Simulation summary

When Mg5CdS6 in C2/m (at 600 K) is calculated with r2SCAN, the median mean free path of heat carriers is 11 nm, the median group speed of heat-conducting phonon modes is 3.5 km s⁻¹ and the median τ of heat-carrying phonons is 3.3 ps.